HSE run on silver bismuth chloride AgBi2Cl8 (P-1, #2) finished: calculated band gap Eg = 1.68 eV
r²SCAN run on indium aluminum fluoride InAl2F9 (P321, #150) finished: effective mass of electrons in the (001) plane = 0.73 m_0, me* along c = 0.81 m_0
r2SCAN+U run on strontium bismuth manganese oxide SrBiMn2O6 (Cm, #8) finished: net magnetization = 0.70 T, spin polarization ratio at the Fermi level = 100 %
r²SCAN run on palladium platinum antimonide Pd3Pt4Sb (I4/mmm, #139) finished: elastic tensor component C11 = 238 GPa, elastic tensor component C12 = 198 GPa, elastic tensor component C13 = 194 GPa, elastic tensor component C33 = 244 GPa, elastic tensor component C44 = 69.0 GPa, elastic tensor component C66 = 50.8 GPa
r²SCAN run on Hf-Rh-Pt compound HfRhPt (P6_3/mmc, #194) finished: ε1 at 633 nm = 15, imaginary permittivity ε″ at 633 nm = 25
r²SCAN run on Hf-Nb-Mo compound HfNbMo4 (Cmmm, #65) finished: ε1 at 633 nm = 1.2, imaginary permittivity ε″ at 633 nm = 30
r2SCAN+U run on Sn2MoO6 (P42/mnm) finished: magnetic moment per atom = 0.00 Bohr magnetons per atom
r²SCAN run on CaPtAs (P-6m2) finished: width of the energy range where the principal components of Re ε differ in sign = 0.41 eV, ⟨ε2^inter⟩ (800–2500 nm) = 12
r²SCAN run on Mg-Pd-Sn compound MgPd4Sn3 (I4/mmm, #139) finished: modulus of rigidity = 24.8 GPa, modulus of elasticity = 69.6 GPa, Poisson's ratio σ = 0.40, density ρ = 9.52 g cm⁻³, bulk modulus B = 119 GPa, A^U = 0.27
r²SCAN run on LaCdTl (P63/mmc) finished: R(450 nm) = 46 %, R(550 nm) = 55 %, R(633 nm) = 55 %, R(650 nm) = 55 %
r2SCAN+rVV10 run on cesium cadmium indium bromide CsCdInBr6 (P312, #149) finished: calculated band gap Eg = 3.31 eV
r²SCAN run on Hf-Co-Sn compound Hf7Co2Sn2 (Imm2, #44) finished: density of states at the Fermi energy = 0.80 per eV per atom